Simulation summary

compound; case; method; remark; highest filled level relative to the vacuum (on the atom's side) [eV]; lowest empty level relative to the vacuum (on the atom's side) [eV]
isolated Ta atom on substrate-free 1T-PtSe2 single layer with a cross-layer Se vacancy pair on nearest-neighbour top and bottom sites; adatom at its adsorption site, supercell with 46 sheet atoms; r2SCAN+rVV10; -; -5.26; -4.84
one Sc atom on a perfect, vacancy-free 1T-ZrS2 ML sheet (freestanding); adatom at its adsorption site, supercell with 48 sheet atoms; r2SCAN+rVV10; the spin state depends on the k-mesh; -4.66; -4.40
one K atom on free-standing monolayer h-BN with a single N vacancy; where it lands from above, in a periodic sheet of 71 atoms; r2SCAN+rVV10; -; -2.64; -0.94
one Ta atom on free-standing monolayer 1H-MoS2 with two neighbouring S vacancies in the upper face; where it lands from above, in a periodic sheet of 79 atoms; HSE06+rVV10 on r2SCAN+rVV10 geometries; -; -5.56; -4.48